Simulation summary

formula	symmetry	case	functional	remark	result	experimental value
AlZnScO4	R3m	-	hybrid DFT (HSE06)	-	calculated lowest direct bandgap 5.080 eV	-
Mg5ZnO6	Cmmm	neutral O vacancy (site 3 of 4), 24-atom cell, from the pure elements	SevenNet-l3i5 (machine-learned potential)	-	defect formation energy 5.45 eV	-
pyrite-type iron ditelluride	Pa-3	-	DFT (LDA)	doubtful: it includes the strain energy of another functional's geometry	ΔHf -0.11 eV per atom	FeTe2 (ε, Pnnm): formation enthalpy = -17.3 kcal/mol (298 K)
B4 magnesium selenide	-	(11-20) face, t_film = 10.5 Å	r2SCAN+D3(BJ)	-	VBM depth below vacuum 6.52 eV	-
zinc-blende SiGe	-	(110) face, d_slab = 9.8 Å, hydrogen termination	DFT (r2SCAN)	-	VBM depth below vacuum 4.64 eV	-
m-hafnium oxide	-	neutral O vacancy defect (3-fold site), 24-atom supercell, Hf-rich conditions	DFT (PBE)	-	defect formation energy 1.15 eV	-
W4Se7Te	P3m1	-	PBE+D3(BJ)	-	lattice parameter along the a axis 3.307 angstrom; lattice constant c 25.82 angstrom	-
CsK3Cl4	Pm-3m	-	PET-MAD-S 1.6 (machine-learned potential)	-	ΔHf -2.22 eV per atom	-
InGaBi2	R-3m	Cd substituting for In, 1 in 7	DFT (PBE)	doubtful	lattice constant c 22.22 angstrom	-
InGaSe2	P-3m1	sheet, 2 layers	PBE+D3(BJ)	-	calculated VBM–CBM gap 1.04 eV	-
SrAl4	I4/mmm	(100) surface, 6.6 Å film	PET-OMat-S (machine-learned potential)	-	E_surf 0.77 J/m²	-
Al2CS	R3m	-	MACE-MPA-0 (machine-learned potential)	-	average volume per atom 15.6 Å³/atom	-